Formula  Symmetry  Method  V/N [A^3/atom]
Br1 Mg2 P1  I-42d  r²SCAN+rVV10  26.7